{"formula": "first transition state in the aqueous cleavage of the Si-C bond of Si(OH)3-CH2SiH3 (a cluster model of SiC or SiCO) by water", "case": "6 further explicit waters, in pure water, associative path; at this point: Si-O forms", "xc": "ωB97M-V/SMD//B3LYP-D4", "Wiberg bond order between the central Si and the leaving C": 0.78, "IAO-derived charge of the silicon center [e]": 1.81, "IAO atomic charge on the departing C atom [e]": -1.12, "Si-O WBO (bond being formed)": 0.17}
{"formula": "second transition state in the aqueous cleavage of the Si-C bond of Si(OH)3-CH2SiH3 (a cluster model of SiC or SiCO) by HF", "case": "6 further explicit waters, etchant at 1 mol/L, dissociative path; at this point: Si-C breaks and 2 H transfers", "xc": "ωB97M-V/SMD//B3LYP-D4", "Wiberg bond order between the central Si and the leaving C": 0.27, "IAO-derived charge of the silicon center [e]": 1.93, "IAO atomic charge on the departing C atom [e]": -0.98}
{"formula": "first transition state in the aqueous cleavage of the Si-C bond of Si(OH)F2-CH2SiH3 (a cluster model of SiC or SiCO) by H3PO4", "case": "3 further explicit waters, etchant at 1 mol/L, associative path; at this point: Si-O forms", "xc": "ωB97M-V/SMD//B3LYP-D4", "Wiberg bond order between the central Si and the leaving C": 0.78, "IAO-derived charge of the silicon center [e]": 1.89, "IAO atomic charge on the departing C atom [e]": -1.13, "Si-O WBO (bond being formed)": 0.25}
{"formula": "first transition state for breaking the Si-C bond of Si(OH)F2-CH3 (SiCOH low-k cluster model) with H3PO4 in aqueous solution", "case": "3 further explicit waters, etchant at 1 mol/L, associative path; at this point: Si-O forms", "xc": "ωB97M-V/SMD//B3LYP-D4", "Wiberg bond order between the central Si and the leaving C": 0.83, "IAO-derived charge of the silicon center [e]": 1.91, "IAO atomic charge on the departing C atom [e]": -0.93, "Si-O WBO (bond being formed)": 0.21}
{"formula": "intermediate in the aqueous cleavage of the Si-C bond of SiF3-CH=CH2 (a cluster model of a low-k film, as made or after a plasma) by acid hydrolysis with H3O⁺", "case": "3 further explicit waters, etchant at 1 mol/L, associative path; at this point: adduct", "xc": "ωB97M-V/SMD//B3LYP-D4", "Wiberg bond order between the central Si and the leaving C": 0.79, "IAO-derived charge of the silicon center [e]": 1.93, "IAO atomic charge on the departing C atom [e]": -0.64, "Wiberg bond index of the newly formed Si–O bond": 0.34}